Computed values

clean (110) surface of molybdenum, MoCl5 adsorbed on a full inhibitor layer of benzenethiol (bound by PhSH → C6H5* + S* + ½ H2; 2.0 per nm²), slab cell with a surface area of 1.54 nm² | transition-state theory on optB88-vdW//r2SCAN+rVV10 (remark: not checked against measurements; with estimated vibrations) | Arrhenius activation energy of molecular desorption at 400 °C: 2.30 eV | decadic logarithm of the molecular desorption rate constant in s⁻¹ at 250 °C: -4.1 | decadic logarithm of the molecular desorption rate constant in s⁻¹ at 400 °C: 0.9 | decadic logarithm of the molecular desorption rate constant in s⁻¹ at 550 °C: 4.0
clean (100) surface of copper, (dimethylamino)trimethylsilane adsorbed, slab cell with a surface area of 1.01 nm² | transition-state theory on r2SCAN+rVV10 | Arrhenius activation energy of molecular desorption at 250 °C: 1.02 eV | log10 of the pre-exponential for desorption of the adsorbed molecule without reaction, in s⁻¹, at 250 °C: 17.9 | decadic logarithm of the molecular desorption rate constant in s⁻¹ at 150 °C: 5.8 | decadic logarithm of the molecular desorption rate constant in s⁻¹ at 250 °C: 8.1 | decadic logarithm of the molecular desorption rate constant in s⁻¹ at 350 °C: 9.7 | decadic logarithm of the molecular desorption rate constant in s⁻¹ at 450 °C: 10.8
clean (0001) surface of ruthenium, triethylaluminium adsorbed on a full inhibitor layer of aniline (bound by aniline → C6H6N* + ½ H2; 1.9 per nm²), slab cell with a surface area of 1.57 nm² | transition-state theory on r2SCAN+rVV10 (remark: not checked against measurements; with estimated vibrations) | Arrhenius activation energy of molecular desorption at 250 °C: 1.93 eV | log10 of the pre-exponential for desorption of the adsorbed molecule without reaction, in s⁻¹, at 250 °C: 19.9 | decadic logarithm of the molecular desorption rate constant in s⁻¹ at 150 °C: -3.1 | decadic logarithm of the molecular desorption rate constant in s⁻¹ at 250 °C: 1.3 | decadic logarithm of the molecular desorption rate constant in s⁻¹ at 350 °C: 4.2
bare C54 TiSi₂(001) surface, tetrakis(dimethylamido)hafnium adsorbed on a full inhibitor layer of butylphosphonic acid (bound by BuPO3H2 → PC4H10O3* + H*; 3.8 per nm²), less one molecule per cell,, slab cell with a surface area of 1.57 nm² | transition-state theory on optB88-vdW//r2SCAN+rVV10 (remark: not checked against measurements; the slab has a lower form; with estimated vibrations) | Arrhenius activation energy of molecular desorption at 250 °C: 1.03 eV | decadic logarithm of the molecular desorption rate constant in s⁻¹ at 150 °C: 6.8 | decadic logarithm of the molecular desorption rate constant in s⁻¹ at 250 °C: 9.1 | decadic logarithm of the molecular desorption rate constant in s⁻¹ at 350 °C: 10.7
amorphous TiO₂ with 4.1 OH/nm², MoO2Cl2 adsorbed on a full inhibitor layer of butylphosphonic acid (bound by BuPO3H2 + OH* → PC4H10O3* + H2O; 3.4 per nm²), less one molecule per cell,, slab cell with a surface area of 1.46 nm² | transition-state theory on ωB97M-V//r2SCAN+rVV10 (remark: not checked against measurements; one patch of a glass that a learned potential made; the reference layer relaxed to a lower form; with estimated vibrations) | Arrhenius activation energy of molecular desorption at 400 °C: 0.80 eV | decadic logarithm of the molecular desorption rate constant in s⁻¹ at 250 °C: 10.1 | decadic logarithm of the molecular desorption rate constant in s⁻¹ at 400 °C: 11.9 | decadic logarithm of the molecular desorption rate constant in s⁻¹ at 550 °C: 13.0
amorphous SiO2 with 4.1 OH per nm², aniline adsorbed, 1.45 nm² cell | transition-state theory on rev-vdW-DF2//r2SCAN+rVV10 (remark: not checked against measurements; one patch of a glass that a learned potential made; the slab has a lower form) | Arrhenius activation energy of molecular desorption at 250 °C: 0.92 eV | decadic logarithm of the molecular desorption rate constant in s⁻¹ at 150 °C: 6.3 | decadic logarithm of the molecular desorption rate constant in s⁻¹ at 250 °C: 8.5 | decadic logarithm of the molecular desorption rate constant in s⁻¹ at 350 °C: 9.9 | decadic logarithm of the molecular desorption rate constant in s⁻¹ at 450 °C: 10.9
NH₂/NH-terminated amorphous Si₃N₄ (4.3 NH₂/nm², 4.3 NH/nm²), MoO2Cl2 adsorbed on a full inhibitor layer of CF3COOH (bound by CF3COOH + NH2* → C2O2F3* + NH3; 3.4 per nm²), slab cell with a surface area of 1.16 nm² | transition-state theory on r2SCAN+rVV10 (remark: not checked against measurements; one patch of a glass that a learned potential made; the slab has a lower form; with estimated vibrations) | Arrhenius activation energy of molecular desorption at 400 °C: 0.81 eV | log10 of the pre-exponential for desorption of the adsorbed molecule without reaction, in s⁻¹, at 400 °C: 17.7 | decadic logarithm of the molecular desorption rate constant in s⁻¹ at 250 °C: 9.9 | decadic logarithm of the molecular desorption rate constant in s⁻¹ at 400 °C: 11.7 | decadic logarithm of the molecular desorption rate constant in s⁻¹ at 550 °C: 12.7
AlN(0001), with NH2 on three in four of the top Al atoms and NH3 on the rest, pyridine adsorbed, 1.00 nm² cell | transition-state theory on r2SCAN+rVV10 (remark: not checked against measurements; the polar slab has an unscreened field) | Arrhenius activation energy of molecular desorption at 250 °C: 0.42 eV | log10 of the pre-exponential for desorption of the adsorbed molecule without reaction, in s⁻¹, at 250 °C: 15.8 | decadic logarithm of the molecular desorption rate constant in s⁻¹ at 150 °C: 10.8 | decadic logarithm of the molecular desorption rate constant in s⁻¹ at 250 °C: 11.8 | decadic logarithm of the molecular desorption rate constant in s⁻¹ at 350 °C: 12.4 | decadic logarithm of the molecular desorption rate constant in s⁻¹ at 450 °C: 12.9
Cu₂O(100) with 5.6 bridging OH per 100 Å² (model for the native oxide on copper), (cyclopentadienyl)trimethoxohafnium adsorbed, slab cell with a surface area of 1.43 nm² | transition-state theory on r2SCAN+rVV10 (remark: not checked against measurements) | Arrhenius activation energy of molecular desorption at 250 °C: 1.28 eV | log10 of the pre-exponential for desorption of the adsorbed molecule without reaction, in s⁻¹, at 250 °C: 21.6 | decadic logarithm of the molecular desorption rate constant in s⁻¹ at 150 °C: 6.3 | decadic logarithm of the molecular desorption rate constant in s⁻¹ at 250 °C: 9.3 | decadic logarithm of the molecular desorption rate constant in s⁻¹ at 350 °C: 11.2 | decadic logarithm of the molecular desorption rate constant in s⁻¹ at 450 °C: 12.6
amorphous Ta₂O₅ with 4.7 OH/nm², MoO2Cl2 adsorbed on a full inhibitor layer of butylphosphonic acid (bound by BuPO3H2 + OH* → PC4H10O3* + H2O; 4.7 per nm²), less one molecule per cell,, slab cell with a surface area of 1.27 nm² | transition-state theory on r2SCAN+rVV10 (remark: not checked against measurements; one patch of a glass that a learned potential made; the reference layer relaxed to a lower form; the slab has a lower form; with estimated vibrations) | Arrhenius activation energy of molecular desorption at 400 °C: 1.20 eV | log10 of the pre-exponential for desorption of the adsorbed molecule without reaction, in s⁻¹, at 400 °C: 17.9 | decadic logarithm of the molecular desorption rate constant in s⁻¹ at 250 °C: 6.2 | decadic logarithm of the molecular desorption rate constant in s⁻¹ at 400 °C: 8.9 | decadic logarithm of the molecular desorption rate constant in s⁻¹ at 550 °C: 10.5
bare W(110), (cyclopentadienyl)trimethoxohafnium adsorbed on a full inhibitor layer of aniline (bound by aniline → C6H6N* + ½ H2; 2.0 per nm²), less one molecule per cell,, 1.48 nm² cell | transition-state theory on optB88-vdW//r2SCAN+rVV10 (remark: not checked against measurements; with estimated vibrations) | Arrhenius activation energy of molecular desorption at 250 °C: 2.83 eV | decadic logarithm of the molecular desorption rate constant in s⁻¹ at 150 °C: -9.4 | decadic logarithm of the molecular desorption rate constant in s⁻¹ at 250 °C: -2.9 | decadic logarithm of the molecular desorption rate constant in s⁻¹ at 350 °C: 1.5
TiN(100) (clean surface), bis(ethylcyclopentadienyl)ruthenium adsorbed on a full inhibitor layer of acetic acid (bound by AcOH → C2H3O2* + ½ H2; 5.6 per nm²), less one molecule per cell,, slab cell with a surface area of 1.78 nm² | transition-state theory on rev-vdW-DF2//r2SCAN+rVV10 (remark: not checked against measurements; its electronic state is in doubt; with estimated vibrations) | Arrhenius activation energy of molecular desorption at 250 °C: 0.94 eV | decadic logarithm of the molecular desorption rate constant in s⁻¹ at 150 °C: 7.0 | decadic logarithm of the molecular desorption rate constant in s⁻¹ at 250 °C: 9.2 | decadic logarithm of the molecular desorption rate constant in s⁻¹ at 350 °C: 10.6
bare Co(0001), HfCl4 adsorbed on a full inhibitor layer of bis(dimethylamino)dimethylsilane (bound by SiMe2(NMe2)2 → SiC6H17N2* + ½ H2; 0.7 per nm²), 1.47 nm² cell | transition-state theory on r2SCAN+rVV10 (remark: not checked against measurements; with estimated vibrations) | Arrhenius activation energy of molecular desorption at 250 °C: 2.34 eV | log10 of the pre-exponential for desorption of the adsorbed molecule without reaction, in s⁻¹, at 250 °C: 17.5 | decadic logarithm of the molecular desorption rate constant in s⁻¹ at 150 °C: -10.3 | decadic logarithm of the molecular desorption rate constant in s⁻¹ at 250 °C: -5.0 | decadic logarithm of the molecular desorption rate constant in s⁻¹ at 350 °C: -1.4
amorphous HfO₂ with 6.7 OH/nm², MoO2Cl2 adsorbed on a full inhibitor layer of acetylacetone (enol) (bound by Hacac + OH* → C5H7O2* + H2O; 3.3 per nm²), less one molecule per cell,, slab cell with a surface area of 1.19 nm² | transition-state theory on rev-vdW-DF2//r2SCAN+rVV10 (remark: not checked against measurements; one patch of a glass that a learned potential made; with estimated vibrations) | Arrhenius activation energy of molecular desorption at 400 °C: 0.88 eV | decadic logarithm of the molecular desorption rate constant in s⁻¹ at 250 °C: 9.5 | decadic logarithm of the molecular desorption rate constant in s⁻¹ at 400 °C: 11.4 | decadic logarithm of the molecular desorption rate constant in s⁻¹ at 550 °C: 12.5
amorphous WO₃ with 4.1 OH/nm² (model of the native oxide on W), tetrakis(dimethylamido)hafnium adsorbed on a full inhibitor layer of acetic acid (bound by AcOH + OH* → C2H3O2* + H2O; 3.4 per nm²), slab cell with a surface area of 1.46 nm² | transition-state theory on HSE06-D3(BJ)//r2SCAN+rVV10 (remark: not checked against measurements; its electronic state is in doubt; may be too low, as electrons probably enter the slab's coarsely sampled conduction band; one patch of a glass that a learned potential made; with estimated vibrations) | Arrhenius activation energy of molecular desorption at 250 °C: 1.00 eV | decadic logarithm of the molecular desorption rate constant in s⁻¹ at 150 °C: 10.7 | decadic logarithm of the molecular desorption rate constant in s⁻¹ at 250 °C: 12.9
amorphous MoO3 with 4.1 OH per nm² (a model of molybdenum's native oxide), MoCl5 adsorbed on a full inhibitor layer of butanethiol (bound by BuSH + OH* → C4H9S* + H2O; 4.1 per nm²), less one molecule per cell,, 1.46 nm² cell | transition-state theory on rev-vdW-DF2//r2SCAN+rVV10 (remark: not checked against measurements; one patch of a glass that a learned potential made; with estimated vibrations) | Arrhenius activation energy of molecular desorption at 400 °C: 0.70 eV | decadic logarithm of the molecular desorption rate constant in s⁻¹ at 250 °C: 11.0 | decadic logarithm of the molecular desorption rate constant in s⁻¹ at 400 °C: 12.5
amorphous Al₂O₃ with 7.2 OH/nm², MoO2Cl2 adsorbed on a full inhibitor layer of methanesulfonic acid (bound by MeSO3H + OH* → CH3SO3* + H2O; 3.6 per nm²), slab cell with a surface area of 1.11 nm² | transition-state theory on r2SCAN+rVV10 (remark: not checked against measurements; one patch of a glass that a learned potential made; the slab has a lower form; with estimated vibrations) | Arrhenius activation energy of molecular desorption at 400 °C: 0.79 eV | log10 of the pre-exponential for desorption of the adsorbed molecule without reaction, in s⁻¹, at 400 °C: 17.3 | decadic logarithm of the molecular desorption rate constant in s⁻¹ at 250 °C: 9.7 | decadic logarithm of the molecular desorption rate constant in s⁻¹ at 400 °C: 11.4 | decadic logarithm of the molecular desorption rate constant in s⁻¹ at 550 °C: 12.4
Si(100)-(2×1), with one H on each dimer atom, bis(ethylbenzene)molybdenum adsorbed, 1.18 nm² cell | transition-state theory on rev-vdW-DF2//r2SCAN+rVV10 (remark: not checked against measurements; a structure isn't fully relaxed; an electron probably moves on adsorption; crowded by its periodic images) | Arrhenius activation energy of molecular desorption at 250 °C: 0.61 eV | decadic logarithm of the molecular desorption rate constant in s⁻¹ at 150 °C: 10.5 | decadic logarithm of the molecular desorption rate constant in s⁻¹ at 250 °C: 11.9 | decadic logarithm of the molecular desorption rate constant in s⁻¹ at 350 °C: 12.8
clean (111) surface of platinum, HfCl4 adsorbed on a full inhibitor layer of aniline (bound by aniline → aniline*; 1.8 per nm²), less one molecule per cell,, slab cell with a surface area of 1.67 nm² | transition-state theory on r2SCAN+rVV10 (remark: not checked against measurements; with estimated vibrations) | Arrhenius activation energy of molecular desorption at 250 °C: 2.63 eV | log10 of the pre-exponential for desorption of the adsorbed molecule without reaction, in s⁻¹, at 250 °C: 17.2 | decadic logarithm of the molecular desorption rate constant in s⁻¹ at 150 °C: -14.2 | decadic logarithm of the molecular desorption rate constant in s⁻¹ at 250 °C: -8.2 | decadic logarithm of the molecular desorption rate constant in s⁻¹ at 350 °C: -4.1
hydroxylated monoclinic ZrO₂ (1̄11) surface with a bridging OH density of 4.5 nm⁻², bis(ethylcyclopentadienyl)ruthenium adsorbed on a full inhibitor layer of 3-hexyne (bound by hexyne + H* → C6H11*; 3.0 per nm²), less one molecule per cell,, slab cell with a surface area of 1.33 nm² | transition-state theory on optB88-vdW//r2SCAN+rVV10 (remark: not checked against measurements; the reference layer relaxed to a lower form; with estimated vibrations) | Arrhenius activation energy of molecular desorption at 250 °C: 0.85 eV | decadic logarithm of the molecular desorption rate constant in s⁻¹ at 150 °C: 8.1 | decadic logarithm of the molecular desorption rate constant in s⁻¹ at 250 °C: 10.0 | decadic logarithm of the molecular desorption rate constant in s⁻¹ at 350 °C: 11.3